We ran HSE06 hybrid DFT on a neutral indium vacancy defect (site 1 of 4) in ordered In₀.₆₂₅Al₀.₃₇₅N [Pm, #6] (calculated in a cell of 32 atoms) and found that its mean outward shift of the defect site's first shell of neighbours is 0.162 Å and its largest shift of a host atom is 0.320 Å.
We ran GGA-PBEsol on a neutral Sc-on-Pb antisite in ScRuPb2O6 [P21/c] (40-atom cell) (remark: not the ground state) and found that its mean outward shift of the defect site's first shell of neighbours is -0.186 Å and its largest shift of a host atom is 0.451 Å.
We ran r2SCAN meta-GGA on a neutral phosphorus vacancy defect (site 6 of 6) in In₃GaAl₂P₆ [Pm, #6] (calculated in a cell of 24 atoms) and found that its mean outward shift of the defect site's first shell of neighbours is -0.153 Å and its largest shift of a host atom is 0.753 Å.
We ran r2SCAN meta-GGA on a neutral selenium vacancy defect (next to 3 Cd and 1 Zn) in ordered Cd₀.₆Zn₀.₄Se₀.₈Te₀.₂ [Imm2, #44] (calculated in a cell of 30 atoms) and found that its mean outward shift of the defect site's first shell of neighbours is -0.332 Å and its largest shift of a host atom is 0.738 Å.
We ran r2SCAN meta-GGA on a neutral titanium vacancy defect (next to 4 Ge, 6 Si and 4 Ta) in ordered TiTaGe₁.₅Si₂.₅ [C2, #5] (calculated in a cell of 24 atoms) and found that its mean outward shift of the defect site's first shell of neighbours is -0.018 Å and its largest shift of a host atom is 0.145 Å.
We ran r2SCAN meta-GGA on a neutral iron vacancy defect (site 2 of 5) in Fe₇NiB₄ [Amm2, #38] (calculated in a cell of 36 atoms) and found that its mean outward shift of the defect site's first shell of neighbours is -0.035 Å and its largest shift of a host atom is 0.107 Å.
We ran GGA-PBEsol on a neutral Mo-on-Co antisite (site 2 of 2) in MoCo6Al [P-6m2] (24-atom cell) and found that its mean outward shift of the defect site's first shell of neighbours is 0.045 Å and its largest shift of a host atom is 0.137 Å.
When a neutral Ti vacancy in TiRh4Al5 [P4/mmm] (40-atom cell) is calculated with r2SCAN meta-GGA, the mean outward shift of the defect site's first shell of neighbours is -0.031 Å and the largest shift of a host atom is 0.048 Å.
When a neutral Mg vacancy (11-fold site) in SrMg6Zn4 [P-6m2] (33-atom cell) is calculated with r2SCAN meta-GGA, the mean outward shift of the defect site's first shell of neighbours is -0.040 Å and the largest shift of a host atom is 0.337 Å.
We ran r2SCAN meta-GGA on a neutral antimony vacancy defect (site 2 of 3) in ordered AlAs₀.₂₅Sb₀.₇₅ [P3m1, #156] (calculated in a cell of 72 atoms) and found that its mean outward shift of the defect site's first shell of neighbours is -0.231 Å and its largest shift of a host atom is 0.584 Å.
When a neutral magnesium vacancy defect in MgMoO₄ [Cmcm, #63] (calculated in a cell of 36 atoms) is calculated with HSE06 hybrid DFT, the mean outward shift of the defect site's first shell of neighbours is 0.282 Å and the largest shift of a host atom is 0.454 Å.
When a neutral indium-on-selenium antisite (3-fold site) in In₅Se₈ [I4̄m2, #119] (calculated in a cell of 26 atoms) is calculated with r2SCAN meta-GGA, the mean outward shift of the defect site's first shell of neighbours is 0.251 Å and the largest shift of a host atom is 0.596 Å.
We ran r2SCAN meta-GGA on a neutral cesium vacancy defect (site 2 of 2) in Cs₂BrClF₂ [I4mm, #107] (calculated in a cell of 30 atoms) and found that its mean outward shift of the defect site's first shell of neighbours is 0.299 Å and its largest shift of a host atom is 0.355 Å.
When a neutral Ag vacancy in L11 PdAg [R-3m] (32-atom cell) is calculated with r2SCAN meta-GGA, the mean outward shift of the defect site's first shell of neighbours is -0.042 Å and the largest shift of a host atom is 0.064 Å.
We ran r2SCAN meta-GGA on a neutral Zr-on-In antisite in Y3In3ZrTe8 [R-3m] (30-atom cell) and found that its mean outward shift of the defect site's first shell of neighbours is -0.234 Å and its largest shift of a host atom is 0.308 Å.
We ran HSE06 hybrid DFT on a neutral F vacancy (site 1 of 2) in CsH4AlO2F4 [C2/c] (24-atom cell) (remark: doubtful: a label or description may not fit the structure that was computed) and found that its mean outward shift of the defect site's first shell of neighbours is -0.007 Å and its largest shift of a host atom is 2.432 Å.
We ran HSE06 hybrid DFT on a neutral oxygen vacancy defect (site 4 of 5) in SrBiVO₅ [P1̄, #2] (calculated in a cell of 32 atoms) and found that its mean outward shift of the defect site's first shell of neighbours is -0.131 Å and its largest shift of a host atom is 0.534 Å.
When a neutral calcium vacancy defect in CaI₂ [R3̄m, #166] (calculated in a cell of 36 atoms) is calculated with r2SCAN+D3(BJ), the mean outward shift of the defect site's first shell of neighbours is -0.131 Å and the largest shift of a host atom is 0.156 Å.
When a neutral aluminum vacancy defect (site 2 of 4) in WMoPtAl₉ [P312, #149] (calculated in a cell of 36 atoms) is calculated with r2SCAN meta-GGA, the mean outward shift of the defect site's first shell of neighbours is -0.030 Å and the largest shift of a host atom is 0.174 Å.
When a neutral boron-on-magnesium antisite in Mg₂Ir₅ZnB₂ [P4/mbm, #127] (calculated in a cell of 40 atoms) is calculated with r2SCAN meta-GGA, the mean outward shift of the defect site's first shell of neighbours is -0.010 Å and the largest shift of a host atom is 0.252 Å.
When a neutral Ga vacancy in GaAlPSb [P2/m] (32-atom cell) is calculated with r2SCAN meta-GGA, the mean outward shift of the defect site's first shell of neighbours is -0.517 Å and the largest shift of a host atom is 2.366 Å.
When a neutral palladium-on-aluminum antisite in Pd₇Al [Fm3̄m, #225] (calculated in a cell of 32 atoms) is calculated with r2SCAN meta-GGA, the mean outward shift of the defect site's first shell of neighbours is 0.044 Å and the largest shift of a host atom is 0.044 Å.
When a neutral sulfur vacancy defect (site 4 of 4) in SnPt₂S₄Se₂ [P3m1, #156] (calculated in a cell of 36 atoms) is calculated with HSE06+D3, the mean outward shift of the defect site's first shell of neighbours is 0.018 Å and the largest shift of a host atom is 0.069 Å.
We ran r2SCAN meta-GGA on a neutral hafnium-on-vanadium antisite in ordered Hf₀.₅Ti₀.₅V₄Si₃ [C2, #5] (calculated in a cell of 32 atoms) and found that its mean outward shift of the defect site's first shell of neighbours is 0.050 Å and its largest shift of a host atom is 0.169 Å.
We ran r2SCAN meta-GGA on a neutral selenium vacancy defect (next to 2 Bi, 2 Se and 3 Sr) in SrAuBiSe₃ [P2₁/m, #11] (calculated in a cell of 24 atoms) and found that its mean outward shift of the defect site's first shell of neighbours is -0.089 Å and its largest shift of a host atom is 0.310 Å.
When a neutral zinc-on-molybdenum antisite in ZnMoN₂ [P6₃mc, #186] (calculated in a cell of 32 atoms) is calculated with r2SCAN meta-GGA, the mean outward shift of the defect site's first shell of neighbours is 0.062 Å and the largest shift of a host atom is 0.150 Å.
We ran r2SCAN+D3(BJ) on a neutral sulfur-on-tin antisite in Sn₃PtS₈ [R3̄m, #166] (calculated in a cell of 24 atoms) and found that its mean outward shift of the defect site's first shell of neighbours is -0.083 Å and its largest shift of a host atom is 0.103 Å.
We ran r2SCAN meta-GGA on a neutral Ti vacancy (site 2 of 2) in Ti4ZnInO2 [P-6m2] (32-atom cell) and found that its mean outward shift of the defect site's first shell of neighbours is 0.018 Å and its largest shift of a host atom is 0.067 Å.
We ran r2SCAN meta-GGA on a neutral germanium vacancy defect in ordered TiTaGe₀.₅Si₀.₅ [P4mm, #99] (calculated in a cell of 24 atoms) and found that its mean outward shift of the defect site's first shell of neighbours is -0.040 Å and its largest shift of a host atom is 0.132 Å.
We ran r2SCAN meta-GGA on a neutral carbon vacancy defect (next to 6 Cr) in Ti₂Cr₂C₃N [R3̄m, #166] (calculated in a cell of 32 atoms) and found that its mean outward shift of the defect site's first shell of neighbours is 0.070 Å and its largest shift of a host atom is 0.081 Å.
We ran r2SCAN meta-GGA on a neutral zinc-on-platinum antisite in PtZn₇ [Fm3̄m, #225] (calculated in a cell of 32 atoms) and found that its mean outward shift of the defect site's first shell of neighbours is -0.004 Å and its largest shift of a host atom is 0.012 Å.
When a neutral lanthanum vacancy defect in LaYO₃ [P6̄m2, #187] (calculated in a cell of 45 atoms) is calculated with r2SCAN meta-GGA, the mean outward shift of the defect site's first shell of neighbours is 0.177 Å and the largest shift of a host atom is 0.520 Å.